Computed values

Compound & Case & Theory & Remark & Result \\
\hline
4H-SiC(0001), with one H on each top Si atom & reaction Si-H* + SiMe3(NMe2) → Si-SiMe3* + HNMe2 (ligand exchange on a hydrogen-ended surface), 0.98 nm² simulation cell & ωB97M-V//r2SCAN+rVV10 & not checked against measurements; on the hexagonally stacked one of this polytype's two terraces & Ea (relative to the adsorbed state) 2.89 eV; apparent activation energy (TS relative to the separated reactants) 2.36 eV; reverse activation barrier measured from the adsorbed final state 1.93 eV; ΔE‡_overall, largest rise from any state to a subsequent one, desorption step included 2.89 eV \\
amorphous SiO2 surface with 4.1 OH nm⁻² & etch step (*O)2Si(OH)2 + HCl(g) → (*O)2SiCl(OH) + H2O(g) (HCl replacing OH), Si site with initial Si–O bond lengths of 1.60, 1.63, 1.64 and 1.64 Å, cell area 1.45 nm² & rev-vdW-DF2//r2SCAN+rVV10 & r2SCAN+rVV10 missed its lab check on barriers; one patch of a glass that a learned potential made; one site of one small amorphous model; the surface is metastable, as it has a lower form & activation energy Ea, referenced to the adsorbed state 0.90 eV; energy of the transition state relative to the isolated reactants 0.60 eV; reverse reaction barrier with the products still adsorbed 0.26 eV \\
bare (0001)-oriented α-Al2O3 substrate & reaction NH3 → NH2* + H* (dissociative adsorption), 1.37 nm² simulation cell & HSE06-D3(BJ)//r2SCAN+rVV10 & r2SCAN+rVV10 missed its lab check on barriers & Ea (relative to the adsorbed state) 0.92 eV; apparent activation energy (TS relative to the separated reactants) -0.92 eV; reverse activation energy 0.07 eV \\
otherwise H-covered Si(001)-2×1 & reaction H2O(g) → OH* + H* (dissociative adsorption; OH goes to the Si atom and H to the Ge atom) at the two atoms of one dimer (bare Si and bare Ge), 2.36 nm² cell & rev-vdW-DF2//r2SCAN+rVV10 & r2SCAN+rVV10 missed its lab check on barriers & Ea (relative to the adsorbed state) 0.37 eV; apparent activation energy (TS relative to the separated reactants) -0.30 eV; reverse activation energy 1.79 eV \\
chlorine-passivated silicon (111) surface & reaction SiH4(g) + Cl* → H* + SiH3Cl(g) (exchange with a surface group; the two bonds swap partners) at a surface Si atom, 1.15 nm² simulation cell & HSE06-D3(BJ)//r2SCAN+rVV10 & not checked against measurements & Ea (relative to the adsorbed state) 2.03 eV; apparent activation energy (TS relative to the separated reactants) 1.85 eV; reverse activation barrier measured from the adsorbed final state 2.16 eV; ΔE‡_overall, largest rise from any state to a subsequent one, desorption step included 2.03 eV \\
six-coordinate site of α-AlF3(01-12) & ligand transfer F* + SiHCl(CH3)2 → Cl* + SiHF(CH3)2, which hands Cl to a top Al atom (originally bonded to 6 F), in-plane supercell area: 1.92 nm2 & RPBE//r2SCAN+rVV10 & r2SCAN+rVV10 missed its lab check on barriers; a lower path may exist; the barrier may be largely the molecule's release from another site; the saddle may be that of another motion & activation energy Ea, referenced to the adsorbed state 0.87 eV; energy of the transition state relative to the isolated reactants 0.82 eV; reverse reaction barrier with the products still adsorbed 1.20 eV; max_(i<j) (Ej − Ei) along the reaction path, including desorption 0.87 eV \\
β-Si3N4(10-10) with NH2 at 4.5 × 10¹⁴ cm⁻² and NH at 4.5 × 10¹⁴ cm⁻² & reaction NH2* + aniline → NHPh* + NH3 (surface group's replacement), computational cell spanning 1.32 nm^2 & HSE06-D3(BJ)//r2SCAN+rVV10 & not checked against measurements & forward barrier from the adsorbed state 1.80 eV; ΔE‡ relative to separated reactants 0.83 eV; E(TS) − E(adsorbed products) 1.35 eV; effective activation barrier E_eff (maximum height of any state above any preceding state, desorption included) 1.80 eV \\
p(2×2) asymmetric-dimer structure of clean Ge(100) & reaction AsH3 → AsH2* + H*, 1.28 nm² periodic slab model & rev-vdW-DF2//r2SCAN+rVV10 & r2SCAN+rVV10 missed its lab check on barriers; a lower path may exist & activation energy Ea referenced to the adsorbed state 0.43 eV; apparent barrier (transition state vs. separated reactants) -0.19 eV \\
Cu2O(100) with 5.6 bridging OH per 100 Å² (model for the native oxide on copper) & reaction O-H* + Ru(C6H6)(chd) → O-Ru(C6H6)(chd·H)* (Ru(C6H6)(chd) = (benzene)(1,3-cyclohexadiene)ruthenium), 1.43 nm² periodic slab model & optB88-vdW//r2SCAN+rVV10 & r2SCAN+rVV10 missed its lab check on barriers; a lower path may exist & activation energy Ea referenced to the adsorbed state 1.31 eV; apparent barrier (transition state vs. separated reactants) 0.34 eV \\
Mo(110) (clean surface) & reaction Mo(C6H6)2 → C12H11Mo* + H* (by C-H scission) at a full inhibitor layer of acetic acid (bound by AcOH → C2H3O* + O* + ½ H2; 3.9 per nm²), 1.54 nm² periodic slab model & r2SCAN+rVV10 & not checked against measurements; the top may be a constrained point on the way into the layer & activation energy Ea referenced to the adsorbed state 2.48 eV \\
a-HfO2 with a surface OH coverage of 6.7 per nm² & reaction OH* + toluidine → C7H8N* + H2O (toluidine = p-toluidine), 1.19 nm² periodic slab model & r2SCAN+rVV10 & this method missed its lab check on barriers; one patch of a glass that a learned potential made & activation energy Ea referenced to the adsorbed state 1.11 eV; apparent barrier (transition state vs. separated reactants) -0.44 eV \\
clean GaN(0001) surface with gallium adatoms in a (2×2) arrangement & reaction GeH4(g) → GeH3* + H* (dissociative adsorption; GeH3 goes to the Ga rest atom and H to the Ga adatom) at an adatom and the nearest rest atom (bare Ga and bare Ga), 1.05 nm² simulation cell & RPBE//r2SCAN+rVV10 & r2SCAN+rVV10 missed its lab check on barriers & Ea (relative to the adsorbed state) 0.63 eV; apparent activation energy (TS relative to the separated reactants) 0.75 eV; reverse activation energy 1.59 eV; overall activation energy, largest rise from any state to a later one 0.75 eV \\
Ir(111) whose terrace holds 3.9 Cl atoms per nm² & etch step *IrCl2 + *Cl → IrCl3(g) (the Ir is an adatom, and takes Cl from the terrace), in-plane supercell area: 1.02 nm2 & RPBE//r2SCAN+rVV10 & not checked against measurements & activation energy 0.63 eV; reverse reaction barrier with the products still adsorbed 0.84 eV \\